DFT results

Within r²SCAN+U, LiMoSiO4 (Cmcm) is found to have a volume per atom of 10.5 A^3/atom.